{"compound": "In0.25Al0.5625Ga0.1875As/In0.0625Al0.5Ga0.4375As heterojunction on In0.25Al0.75As(001)", "method": "HSE06 + SOC", "electron barrier from the first layer into the second [eV]": 0.0470, "hole barrier from the first layer into the second [eV]": -0.0822, "computed first layer's gap [eV]": 1.73, "computed second layer's gap [eV]": 1.69}
{"compound": "In0.9375Al0.0625As0.875Sb0.125/In0.5625Al0.3125Ga0.125As0.75Sb0.25 heterojunction on GaSb(001)", "method": "HSE06 + SOC", "electron barrier from the first layer into the second [eV]": 0.402, "hole barrier from the first layer into the second [eV]": -0.0193, "computed first layer's gap [eV]": 0.250, "computed second layer's gap [eV]": 0.633}
{"compound": "Ge/Si0.34375Ge0.65625 heterojunction on Si0.5Ge0.5(001)", "method": "HSE06 + SOC", "electron barrier from the first layer into the second [eV]": -0.125, "hole barrier from the first layer into the second [eV]": 0.354, "computed first layer's gap [eV]": 0.681, "computed second layer's gap [eV]": 0.911}
{"compound": "In0.1875Al0.0625Ga0.75As/Al0.125Ga0.875As0.75Sb0.25 heterojunction on GaAs(001)", "method": "HSE06 + SOC", "electron barrier from the first layer into the second [eV]": 0.260, "hole barrier from the first layer into the second [eV]": -0.283, "computed first layer's gap [eV]": 1.12, "computed second layer's gap [eV]": 1.10}
{"compound": "In0.5Ga0.5P/In0.5Al0.5As0.8125P0.1875 heterojunction on GaAs(001)", "method": "HSE06 + SOC", "electron barrier from the first layer into the second [eV]": 0.0148, "hole barrier from the first layer into the second [eV]": -0.269, "computed first layer's gap [eV]": 1.94, "computed second layer's gap [eV]": 1.69}
{"compound": "In0.125Ga0.875As0.5625P0.4375/GaAs0.8125P0.1875 heterojunction on AlAs0.8125P0.1875(001)", "method": "HSE06 + SOC", "electron barrier from the first layer into the second [eV]": -4.3e-05, "hole barrier from the first layer into the second [eV]": -0.0968, "computed first layer's gap [eV]": 1.61, "computed second layer's gap [eV]": 1.52}
{"compound": "In0.4375Al0.3125Ga0.25P/Ge heterojunction on Ge(110)", "method": "HSE06 + SOC", "remark": "this method failed a lab check: barrier for electrons", "electron barrier from the first layer into the second [eV]": -0.271}
{"compound": "Al0.5625Ga0.4375Sb/In0.0625Al0.8125Ga0.125As0.1875Sb0.8125 on GaSb(001)", "method": "HSE06 + SOC", "electron barrier from the first layer into the second [eV]": -0.0167, "hole barrier from the first layer into the second [eV]": 0.217, "computed first layer's gap [eV]": 1.23, "computed second layer's gap [eV]": 1.43}
{"compound": "In0.3125Al0.5Ga0.1875N/In0.1875Al0.8125N heterojunction on ZnO(0001)", "method": "HSE06 + SOC", "electron barrier from the first layer into the second [eV]": 0.675}
{"compound": "Al0.25Ga0.75As0.75Sb0.25/In0.3125Al0.6875As heterojunction on InP(001)", "method": "HSE06 + SOC", "electron barrier from the first layer into the second [eV]": 0.311, "hole barrier from the first layer into the second [eV]": 0.499, "computed first layer's gap [eV]": 0.899, "computed second layer's gap [eV]": 1.71}
{"compound": "In0.3125Ga0.6875Sb/In0.375Al0.5Ga0.125Sb heterojunction on Al0.625Ga0.375Sb(001)", "method": "HSE06 + SOC", "electron barrier from the first layer into the second [eV]": 0.546, "hole barrier from the first layer into the second [eV]": 0.205, "computed first layer's gap [eV]": 0.334, "computed second layer's gap [eV]": 1.09}
{"compound": "Si0.65625Ge0.28125Sn0.0625/Ge on Ge(001)", "method": "HSE06 + SOC", "electron barrier from the first layer into the second [eV]": 0.392, "hole barrier from the first layer into the second [eV]": -0.364, "computed first layer's gap [eV]": 0.688, "computed second layer's gap [eV]": 0.716}